DFT results

MgO(100), initially unterminated, after 8.5 O/nm² were exchanged for 2 F each, simulation cell with a 1.41 nm² cross-section parallel to the surface / r2SCAN+rVV10 (remark: a rebuilt layer, which a real surface needn't reach) / mean Bader charge before the modification (surface Mg bonded to 1 F of the added atoms): 1.74 e / mean Bader charge after the modification (surface Mg bonded to 1 F of the added atoms): 1.75 e / mean length of the intact back bonds to O before the modification (surface Mg bonded to 1 F of the added atoms): 2.102 Å / mean length of the intact back bonds to O after the modification (surface Mg bonded to 1 F of the added atoms): 2.097 Å
GaN(0001) (0.75 ML OH and 0.25 ML H2O filling the Ga top sites) + 1.9 HCl adsorbed per nm², simulation cell with a 1.05 nm² cross-section parallel to the surface / r2SCAN+rVV10 (remark: a rebuilt layer, which a real surface needn't reach; the polar slab has an unscreened field; the starting surface has a lower form) / mean Bader charge before the modification (lifted surface Ga bonded to 1 Cl of the added atoms): 1.74 e / mean Bader charge after the modification (lifted surface Ga bonded to 1 Cl of the added atoms): 1.96 e
otherwise bare amorphous HfO2 slab carrying 7.5 adsorbed HBr per nm², simulation cell with a 1.20 nm² cross-section parallel to the surface / r2SCAN+rVV10 (remark: a rebuilt layer, which a real surface needn't reach; one patch of a glass that a learned potential made) / mean Bader charge before the modification (lifted surface Hf bonded to 5 Br of the added atoms): 2.67 e / mean Bader charge after the modification (lifted surface Hf bonded to 5 Br of the added atoms): 2.37 e / mean length of the intact back bonds to O before the modification (lifted surface Hf bonded to 5 Br of the added atoms): 2.026 Å / mean length of the intact back bonds to O after the modification (lifted surface Hf bonded to 5 Br of the added atoms): 2.090 Å
initially bare Mo(110), after adsorbing 10.7 Cl per nm², 0.84 nm² cell / r2SCAN+rVV10 / mean Bader charge before the modification (surface Mo bonded to 2 Cl of the added atoms): -0.07 e / mean Bader charge after the modification (surface Mo bonded to 2 Cl of the added atoms): 0.37 e / mean length of the intact back bonds to Mo before the modification (surface Mo bonded to 2 Cl of the added atoms): 2.695 Å / mean length of the intact back bonds to Mo after the modification (surface Mo bonded to 2 Cl of the added atoms): 2.712 Å
(0001)-oriented fluorinated wurtzite ZnO with 5.6 × 10¹⁴ bridging F/cm², after replacement of 3.7 × 10¹⁴ O/cm² with 2 F per O atom, simulation cell with a 1.08 nm² cross-section parallel to the surface / r2SCAN+rVV10 (remark: the polar slab has an unscreened field) / mean Bader charge before the modification (surface Zn bonded to 1 F of the added atoms): 1.29 e / mean Bader charge after the modification (surface Zn bonded to 1 F of the added atoms): 1.33 e / mean length of the intact back bonds to F, O before the modification (surface Zn bonded to 1 F of the added atoms): 1.976 Å / mean length of the intact back bonds to F, O after the modification (surface Zn bonded to 1 F of the added atoms): 1.968 Å
initially unpassivated platinum (111) surface with hydrogen adsorbed to an areal density of 3.7 atoms/nm², simulation cell with a 0.80 nm² cross-section parallel to the surface / r2SCAN+rVV10 (remark: r2SCAN+rVV10's magnetism here may be an artefact) / mean Bader charge before the modification (surface Pt bonded to 1 H of the added atoms): -0.06 e / mean Bader charge after the modification (surface Pt bonded to 1 H of the added atoms): -0.02 e / mean length of the intact back bonds to Pt before the modification (surface Pt bonded to 1 H of the added atoms): 2.782 Å / mean length of the intact back bonds to Pt after the modification (surface Pt bonded to 1 H of the added atoms): 2.804 Å
initially bare TiN(100), after adsorbing 22.4 F per nm², 0.71 nm² cell / r2SCAN+rVV10 (remark: a rebuilt layer, which a real surface needn't reach; the slab may be too thin) / mean Bader charge before the modification (surface Ti bonded to 1 F of the added atoms): 1.83 e / mean Bader charge after the modification (surface Ti bonded to 1 F of the added atoms): 2.05 e / mean length of the intact back bonds to N before the modification (surface Ti bonded to 1 F of the added atoms): 2.102 Å / mean length of the intact back bonds to N after the modification (surface Ti bonded to 1 F of the added atoms): 2.103 Å
initially unpassivated aluminum (100) surface with chlorine adsorbed to an areal density of 0.8 atoms/nm², simulation cell with a 1.27 nm² cross-section parallel to the surface / r2SCAN+rVV10 / mean Bader charge before the modification (surface Al bonded to 1 Cl of the added atoms): 0.00 e / mean Bader charge after the modification (surface Al bonded to 1 Cl of the added atoms): 0.40 e / mean length of the intact back bonds to Al before the modification (surface Al bonded to 1 Cl of the added atoms): 2.839 Å / mean length of the intact back bonds to Al after the modification (surface Al bonded to 1 Cl of the added atoms): 2.868 Å
Br-substituted hydroxylated β-Ga2O3(010) (8.7 OH/nm² replaced, out of 5.8 terminal and 5.8 bridging OH/nm²), simulation cell with a 1.37 nm² cross-section parallel to the surface / r2SCAN+rVV10 (remark: a rebuilt layer, which a real surface needn't reach) / mean Bader charge before the modification (surface Ga bonded to 1 Br of the added atoms): 1.96 e / mean Bader charge after the modification (surface Ga bonded to 1 Br of the added atoms): 1.85 e / mean length of the intact back bonds to O before the modification (surface Ga bonded to 1 Br of the added atoms): 1.879 Å / mean length of the intact back bonds to O after the modification (surface Ga bonded to 1 Br of the added atoms): 1.893 Å
initially bare RuAl(110), after adsorbing 4.0 Cl per nm², 1.00 nm² cell / r2SCAN+rVV10 (remark: r2SCAN+rVV10's magnetism here may be an artefact) / mean Bader charge before the modification (surface Al bonded to 1 Cl of the added atoms): 1.72 e / mean Bader charge after the modification (surface Al bonded to 1 Cl of the added atoms): 2.00 e / mean length of the intact back bonds to Ru before the modification (surface Al bonded to 1 Cl of the added atoms): 2.574 Å / mean length of the intact back bonds to Ru after the modification (surface Al bonded to 1 Cl of the added atoms): 2.596 Å
amorphous InGaZnO4 slab with 15.5 H adatoms per nm² on its originally bare surface, simulation cell with a 1.16 nm² cross-section parallel to the surface / r2SCAN+rVV10 (remark: a rebuilt layer, which a real surface needn't reach; electrons probably enter the slab's conduction band, so it's sensitive to the cell and method; one patch of a glass that a learned potential made) / mean Bader charge before the modification (surface Zn bonded to 1 H of the added atoms): 1.28 e / mean Bader charge after the modification (surface Zn bonded to 1 H of the added atoms): 1.19 e / mean length of the intact back bonds to O before the modification (surface Zn bonded to 1 H of the added atoms): 1.900 Å / mean length of the intact back bonds to O after the modification (surface Zn bonded to 1 H of the added atoms): 1.989 Å
initially bare bixbyite Y2O3(111), after adsorbing 6.2 HF per nm², 1.94 nm² cell / r2SCAN+rVV10 (remark: a rebuilt layer, which a real surface needn't reach) / mean Bader charge before the modification (surface Y bonded to 1 F of the added atoms): 2.20 e / mean Bader charge after the modification (surface Y bonded to 1 F of the added atoms): 2.25 e / mean length of the intact back bonds to O before the modification (surface Y bonded to 1 F of the added atoms): 2.280 Å / mean length of the intact back bonds to O after the modification (surface Y bonded to 1 F of the added atoms): 2.327 Å
monolayer MoS2, after adsorbing 5.7 F per nm², 1.40 nm² cell / r2SCAN+rVV10 (remark: a rebuilt layer, which a real surface needn't reach; its electronic state is in doubt) / mean Bader charge before the modification (lifted surface Mo bonded to 5 F of the added atoms): 1.33 e / mean Bader charge after the modification (lifted surface Mo bonded to 5 F of the added atoms): 2.79 e / mean length of the intact back bonds to S before the modification (lifted surface Mo bonded to 5 F of the added atoms): 2.403 Å / mean length of the intact back bonds to S after the modification (lifted surface Mo bonded to 5 F of the added atoms): 2.731 Å
initially unpassivated palladium (110) surface with chlorine adsorbed to an areal density of 7.0 atoms/nm², simulation cell with a 0.86 nm² cross-section parallel to the surface / r2SCAN+rVV10 (remark: its electronic state is in doubt; r2SCAN+rVV10's magnetism here may be an artefact) / mean Bader charge before the modification (surface Pd bonded to 2 Cl of the added atoms): -0.02 e / mean Bader charge after the modification (surface Pd bonded to 2 Cl of the added atoms): 0.24 e / mean length of the intact back bonds to Pd before the modification (surface Pd bonded to 2 Cl of the added atoms): 2.707 Å / mean length of the intact back bonds to Pd after the modification (surface Pd bonded to 2 Cl of the added atoms): 2.766 Å
Si(100)-p(2×2) + 6.8 HCl/nm², adsorbed on the bare buckled-dimer surface, simulation cell with a 1.18 nm² cross-section parallel to the surface / r2SCAN+rVV10 (remark: a rebuilt layer, which a real surface needn't reach) / mean Bader charge before the modification (surface Si bonded to 1 H of the added atoms): 0.00 e / mean length of the intact back bonds to Si before the modification (surface Si bonded to 1 H of the added atoms): 2.359 Å / mean length of the intact back bonds to Si after the modification (surface Si bonded to 1 H of the added atoms): 2.353 Å
initially bare amorphous Al2O3, after replacing 0.9 O per nm² by 2 Cl each, 1.11 nm² cell / r2SCAN+rVV10 (remark: a rebuilt layer, which a real surface needn't reach; one patch of a glass that a learned potential made) / mean Bader charge before the modification (surface Al bonded to 1 Cl of the added atoms): 2.57 e / mean Bader charge after the modification (surface Al bonded to 1 Cl of the added atoms): 2.57 e / mean length of the intact back bonds to O before the modification (surface Al bonded to 1 Cl of the added atoms): 1.790 Å / mean length of the intact back bonds to O after the modification (surface Al bonded to 1 Cl of the added atoms): 1.795 Å
AlN(10-10), with one NH2 on each top Al and one H on each top N, after adsorbing 8.6 HF per nm², simulation cell with a 0.93 nm² cross-section parallel to the surface / r2SCAN+rVV10 (remark: a rebuilt layer, which a real surface needn't reach) / mean Bader charge before the modification (surface Al bonded to 1 F of the added atoms): 2.51 e / mean Bader charge after the modification (surface Al bonded to 1 F of the added atoms): 2.54 e / mean length of the intact back bonds to N before the modification (surface Al bonded to 1 F of the added atoms): 1.898 Å / mean length of the intact back bonds to N after the modification (surface Al bonded to 1 F of the added atoms): 1.866 Å
initially bare Ir(111), after adsorbing 11.8 Br per nm², 0.76 nm² cell / r2SCAN+rVV10 (remark: a rebuilt layer, which a real surface needn't reach) / mean Bader charge before the modification (lifted surface Ir bonded to 5 Br of the added atoms): -0.07 e / mean Bader charge after the modification (lifted surface Ir bonded to 5 Br of the added atoms): 0.67 e
bixbyite-type In2O3(111) with 5.1 HF per nm² adsorbed on the clean surface, simulation cell with a 1.78 nm² cross-section parallel to the surface / r2SCAN+rVV10 (remark: a rebuilt layer, which a real surface needn't reach) / mean Bader charge before the modification (surface In bonded to 1 F of the added atoms): 1.90 e / mean Bader charge after the modification (surface In bonded to 1 F of the added atoms): 2.00 e / mean length of the intact back bonds to O before the modification (surface In bonded to 1 F of the added atoms): 2.155 Å / mean length of the intact back bonds to O after the modification (surface In bonded to 1 F of the added atoms): 2.185 Å
Cl-passivated Si0.5Ge0.5(100)-2×1 (1 Cl/dimer atom) at an added O coverage of 19.6 atoms nm⁻², simulation cell with a 1.23 nm² cross-section parallel to the surface / r2SCAN+rVV10 (remark: a rebuilt layer, which a real surface needn't reach; one random arrangement of the alloy) / mean Bader charge before the modification (lifted surface Ge bonded to 1 O of the added atoms): 0.04 e / mean Bader charge after the modification (lifted surface Ge bonded to 1 O of the added atoms): 1.20 e
initially bare Cu(111), after adsorbing 13.7 Cl per nm², 0.66 nm² cell / r2SCAN+rVV10 (remark: a rebuilt layer, which a real surface needn't reach) / mean Bader charge before the modification (surface Cu bonded to 1 Cl of the added atoms): -0.01 e / mean Bader charge after the modification (surface Cu bonded to 1 Cl of the added atoms): 0.20 e / mean length of the intact back bonds to Cu before the modification (surface Cu bonded to 1 Cl of the added atoms): 2.513 Å / mean length of the intact back bonds to Cu after the modification (surface Cu bonded to 1 Cl of the added atoms): 2.512 Å
(0001)-oriented α-quartz SiO2 taken from a bare surface of siloxane bridges to a loading of 4.9 adsorbed HF per nm², simulation cell with a 1.44 nm² cross-section parallel to the surface / r2SCAN+rVV10 (remark: a rebuilt layer, which a real surface needn't reach) / mean Bader charge before the modification (surface Si bonded to 1 F of the added atoms): 3.35 e / mean Bader charge after the modification (surface Si bonded to 1 F of the added atoms): 3.36 e / mean length of the intact back bonds to O before the modification (surface Si bonded to 1 F of the added atoms): 1.606 Å / mean length of the intact back bonds to O after the modification (surface Si bonded to 1 F of the added atoms): 1.612 Å
initially clean rutile TiO2(110) with 3.5 adsorbed HBr molecules per nm², simulation cell with a 1.15 nm² cross-section parallel to the surface / r2SCAN+rVV10 (remark: sensitive to the slab's thickness) / mean Bader charge before the modification (surface O bonded to 1 H of the added atoms): -1.04 e / mean Bader charge after the modification (surface O bonded to 1 H of the added atoms): -1.22 e / mean length of the intact back bonds to Ti before the modification (surface O bonded to 1 H of the added atoms): 1.817 Å / mean length of the intact back bonds to Ti after the modification (surface O bonded to 1 H of the added atoms): 1.996 Å
initially clean NiSi(010) (Pnma setting, b the shortest axis) after adsorption of 21.3 H/nm², simulation cell with a 1.13 nm² cross-section parallel to the surface / r2SCAN+rVV10 (remark: a rebuilt layer, which a real surface needn't reach; the starting surface has a lower form) / mean Bader charge before the modification (surface Ni bonded to 1 H of the added atoms): -0.44 e / mean Bader charge after the modification (surface Ni bonded to 1 H of the added atoms): -0.44 e / mean length of the intact back bonds to Si before the modification (surface Ni bonded to 1 H of the added atoms): 2.380 Å / mean length of the intact back bonds to Si after the modification (surface Ni bonded to 1 H of the added atoms): 2.306 Å
initially unpassivated nickel (100) surface with nitrogen adsorbed to an areal density of 4.2 atoms/nm², simulation cell with a 0.96 nm² cross-section parallel to the surface / r2SCAN+rVV10 (remark: its electronic state is in doubt) / mean Bader charge before the modification (surface Ni bonded to 1 N of the added atoms): -0.01 e / mean Bader charge after the modification (surface Ni bonded to 1 N of the added atoms): 0.21 e / mean length of the intact back bonds to Ni before the modification (surface Ni bonded to 1 N of the added atoms): 2.428 Å / mean length of the intact back bonds to Ni after the modification (surface Ni bonded to 1 N of the added atoms): 2.461 Å
HF-covered InP(110) (4.1 HF/nm², initially bare), simulation cell with a 1.47 nm² cross-section parallel to the surface / r2SCAN+rVV10 (remark: a rebuilt layer, which a real surface needn't reach) / mean Bader charge before the modification (surface In bonded to 1 F of the added atoms): 0.87 e / mean Bader charge after the modification (surface In bonded to 1 F of the added atoms): 1.19 e / mean length of the intact back bonds to P before the modification (surface In bonded to 1 F of the added atoms): 2.512 Å / mean length of the intact back bonds to P after the modification (surface In bonded to 1 F of the added atoms): 2.551 Å
initially bare Ru(0001), after adsorbing 15.9 O per nm², 0.76 nm² cell / r2SCAN+rVV10 / mean Bader charge before the modification (surface Ru bonded to 3 O of the added atoms): -0.06 e / mean Bader charge after the modification (surface Ru bonded to 3 O of the added atoms): 0.76 e / mean length of the intact back bonds to Ru before the modification (surface Ru bonded to 3 O of the added atoms): 2.656 Å / mean length of the intact back bonds to Ru after the modification (surface Ru bonded to 3 O of the added atoms): 2.698 Å
hydroxylated rutile SnO2(110), with 4.7 terminal OH and 4.7 bridging OH per nm², after adsorbing 3.1 HF per nm², simulation cell with a 1.29 nm² cross-section parallel to the surface / r2SCAN+rVV10 (remark: sensitive to the slab's thickness) / mean Bader charge before the modification (surface Sn bonded to 1 F of the added atoms): 2.60 e / mean Bader charge after the modification (surface Sn bonded to 1 F of the added atoms): 2.66 e / mean length of the intact back bonds to O before the modification (surface Sn bonded to 1 F of the added atoms): 2.078 Å / mean length of the intact back bonds to O after the modification (surface Sn bonded to 1 F of the added atoms): 2.066 Å
initially clean m-ZrO2(-111) with an adsorbed HF density of 10.5 × 10¹⁴ cm⁻², simulation cell with a 1.33 nm² cross-section parallel to the surface / r2SCAN+rVV10 (remark: a rebuilt layer, which a real surface needn't reach) / mean Bader charge before the modification (lifted surface O bonded to 2 H of the added atoms): -1.29 e / mean Bader charge after the modification (lifted surface O bonded to 2 H of the added atoms): -1.22 e / mean length of the intact back bonds to Zr before the modification (lifted surface O bonded to 2 H of the added atoms): 2.129 Å / mean length of the intact back bonds to Zr after the modification (lifted surface O bonded to 2 H of the added atoms): 2.288 Å
O/Ge(100), coverage 9.4 O nm⁻², adsorbed on the clean p(2×2) buckled-dimer reconstruction, simulation cell with a 1.28 nm² cross-section parallel to the surface / r2SCAN+rVV10 (remark: a rebuilt layer, which a real surface needn't reach) / mean Bader charge before the modification (surface Ge bonded to 2 O of the added atoms): 0.02 e / mean Bader charge after the modification (surface Ge bonded to 2 O of the added atoms): 1.26 e / mean length of the intact back bonds to Ge before the modification (surface Ge bonded to 2 O of the added atoms): 2.477 Å / mean length of the intact back bonds to Ge after the modification (surface Ge bonded to 2 O of the added atoms): 2.490 Å
NH2/NH-terminated a-Si3N4 after NH2 → F exchange at 0.9 sites/nm² (rearranged structure), simulation cell with a 1.16 nm² cross-section parallel to the surface / r2SCAN+rVV10 (remark: one patch of a glass that a learned potential made) / mean Bader charge before the modification (surface Si bonded to 1 F of the added atoms): 3.19 e / mean Bader charge after the modification (surface Si bonded to 1 F of the added atoms): 3.24 e / mean length of the intact back bonds to N before the modification (surface Si bonded to 1 F of the added atoms): 1.757 Å / mean length of the intact back bonds to N after the modification (surface Si bonded to 1 F of the added atoms): 1.742 Å